Crystal  Symmetry  System  Theory  ⁶⁹Ga quadrupolar coupling constant CQ [MHz]  Atomic spin population (Voronoi partitioning) [electrons]
indium gallium zinc oxide  No. 10  Ag atom occupying a Ga lattice site, Ga and Zn ordered in rows, charge +1, spin 1/2, about Cs symmetry, nucleus: Ga with 5 O at 1.89 to 2.14 Å, 2.14 Å from the atom with the most spin  r2SCAN on HSE06 geometries  15.4  -0.006
beta-gallia  -  defect pair of a vacant Ga site and a Ti atom occupying a Ga lattice site, charge 0, spin 1, on the Ga site with 4 O at a mean 1.84 Å and the Ga site with 4 O at a mean 1.84 Å, about C2h symmetry, nucleus: Ga with 6 O at 1.92 to 2.08 Å, 1.98 Å from the atom with the most spin, mean of 4 alike  r2SCAN on HSE06 geometries  11.3  -0.007
wurtzite gallium(III) nitride  -  antisite Ga on the N sublattice, charge -1, spin 1/2, about Cs symmetry, nucleus: Ga with 4 N at 1.91 to 1.95 Å, 4.94 Å from the atom with the most spin, mean of 2 alike  PBEsol on HSE06 geometries  5.80  0.007